HSE06 predicts that a Cs2NiCl5(100) slab (space group I4mm) (t_film = 14.4 Å) has a surface energy σ of 0.11 J m⁻².
PBEsol+D3(BJ) predicts that a HgZn2Te3(010) slab (space group Cc) (t_film = 13.2 Å) (remark: doubtful: it includes the strain energy of another functional's geometry) has a surface energy σ of 0.52 J m⁻².